Calculated properties

1. orthorhombic La2 Li1 Mg1 Rh2 Si4 (C222): DFT (r2SCAN) electronic density of states near the Fermi level (within about 0.4 eV) 0.573 states/eV per atom, VRH shear modulus G 55.10 GPa, VRH-averaged elastic modulus E 140.8 GPa, mixing enthalpy with respect to I-4m2 MgLaRhSi2 and I-4m2 LiLaRhSi2 11.94 meV/atom, Hill-averaged Poisson ratio 0.277, longitudinal sound speed in the polycrystalline material 5.621 km/s
2. monoclinic C5 Ge1 Si6 (Pm), neutral carbon vacancy (site 4 of 5), calculated in a cell of 24 atoms: DFT-PBEsol electronic density of states near the Fermi level (within about 0.4 eV) 0.124 states/eV per atom
3. CuPtSb (F-43m): vdW-DF-C09 electronic density of states near the Fermi level (within about 0.4 eV) 0.489 states/eV per atom
4. cubic Ag1 Cu4 Tb1 (F-43m): DFT-PBEsol (remark: doubtful) electronic density of states near the Fermi level (within about 0.4 eV) 1.486 states/eV per atom
5. Pd3In (Pm-3m), Mo substituting for In, 1 in 8: TM electronic density of states near the Fermi level (within about 0.4 eV) 0.622 states/eV per atom
6. monoclinic C2 Si7 Sn1 (Cm), neutral carbon vacancy (next to 2 Si), calculated in a cell of 30 atoms: DFT (r2SCAN) electronic density of states near the Fermi level (within about 0.4 eV) 0.191 states/eV per atom
7. Ir5Co3 (Cmmm): MS1 electronic density of states near the Fermi level (within about 0.4 eV) 1.082 states/eV per atom, degree of spin polarisation around E_F 15.07 %, maximum local spin moment 1.698 μ_B
8. rhombohedral Mn1 Se1 (R-3m), neutral selenium vacancy (site 1 of 2), calculated in a cell of 24 atoms: MS1 (remark: not the ground state) electronic density of states near the Fermi level (within about 0.4 eV) 0.635 states/eV per atom, degree of spin polarisation around E_F -3.53 %, net magnetic moment of the simulation cell (spin only) 51.32 μ_B, maximum local spin moment 4.270 μ_B
9. cubic Au1 C1 Ni3 (Pm-3m), nitrogen on the carbon site, site fraction 1/7: DFT (r2SCAN) electronic density of states near the Fermi level (within about 0.4 eV) 0.839 states/eV per atom, degree of spin polarisation around E_F -22.15 %, net magnetic moment of the simulation cell (spin only) 6.646 μ_B, maximum local spin moment 0.331 μ_B
10. monoclinic Mo11 Ti1 (C2/m), hafnium on the molybdenum site (site 4 of 5), site fraction 1/33: AM05 electronic density of states near the Fermi level (within about 0.4 eV) 0.574 states/eV per atom
11. orthorhombic Ge4 La2 Pd3 Zn1 (C222), indium on the germanium site (site 2 of 3), site fraction 1/12: hybrid DFT (HSE06) electronic density of states near the Fermi level (within about 0.4 eV) 0.330 states/eV per atom
12. Y4CBiSb (Cmcm): mBEEF electronic density of states near the Fermi level (within about 0.4 eV) 0.694 states/eV per atom